Calculations on the band of the O-H stretch of weakly hydrogen-bonded OH bonded to Si (the higher in wavenumber of 2 such; one mode per cell) at the reacting site before the step O-HfCl3* + NH3 → O-HfCl2(NH2)* + HCl (earlier: HfCl4 binds at O-H and loses Cl as HCl) on hydroxylated (101) face of α-cristobalite SiO2 with 4.9 OH nm⁻² present as single silanols (1.6 nm² cell) with r²SCAN+rVV10 (remark: such values missed their lab check in r2SCAN+rVV10; rough for a hydrogen-bonded group) yield an anharmonicity-corrected wavenumber (Morse model) of 3591 1/cm.

Calculations on the band of the symmetric N-H stretch of weakly hydrogen-bonded NH2 bonded to Hf and Si (one mode per cell) at the reacting site before the step N-HfCl3* + NH3 → N-HfCl2(NH2)* + HCl (earlier: HfCl4 binds at N-H and loses Cl as HCl) on β-Si3N4(0001) with 6.0 NH2/nm² and 6.0 NH/nm² (1.5 nm² cell) with r²SCAN+rVV10 (remark: such values missed their lab check in r2SCAN+rVV10; rough for a hydrogen-bonded group) yield an anharmonicity-corrected wavenumber (Morse model) of 3295 1/cm.

With r²SCAN+rVV10, we obtain for the band of the O-H stretch of hydrogen-bonded OH bonded to two Al (the higher in wavenumber of 2 such; 2 modes per cell) at the reacting site after the step O-H* + O-MoF5* → (O)2MoF4* + HF (earlier: MoF6 binds at O-H and loses F as HF) on hydroxyl-covered (0001) face of alpha-Al2O3 with 15.3 bridged OH groups/nm² (1.4 nm² cell) (remark: such values missed their lab check in r2SCAN+rVV10; the product may have lower forms; rough for a hydrogen-bonded group) an anharmonicity-corrected wavenumber (Morse model) of 3450 1/cm.